DFT results

Calculations on HgZn4SSe4 in R3m with DFT (r2SCAN) yield an energy of formation of -0.72 eV per atom. Calculations on antiperovskite Fe3CuN with DFT (LDA) yield an energy of formation of -0.22 eV per atom. Calculations on CrFe4Rh in F-43m with DFT-PBEsol (remark: doubtful) yield an energy of formation of 0.03 eV per atom. Calculations on Hg2SnGeSb3P in P1 with DFT (r2SCAN) yield an energy of formation of 0.05 eV per atom. Calculations on TcCuF6 in R-3 with DFT-PBEsol yield an energy of formation of -1.81 eV per atom. Calculations on Au4In3Sb in P2/c with DFT (LDA) (remark: doubtful: it includes the strain energy of another functional's geometry) yield an energy of formation of -0.09 eV per atom. Calculations on RbClF6 in R-3m with BEEF-vdW yield an energy of formation of -1.27 eV per atom. Calculations on In5GaAs4Sb2 in P3m1 with r2SCAN+SOC yield an energy of formation of -0.30 eV per atom. With RPA@r2SCAN, we obtain for Hf2WCr2Mo in C2/m an energy of formation of -0.10 eV per atom. Calculations on Au5InS4 in P-1 with DFT (r2SCAN) (remark: doubtful: it includes the strain energy of another functional's geometry) yield an energy of formation of -0.16 eV per atom. With BEEF-vdW, we obtain for Sb2Ga2SSe5 in P-3m1 an energy of formation of -0.33 eV per atom. Calculations on PdPtAgZn in I4/mmm with AM05 yield an energy of formation of -0.31 eV per atom.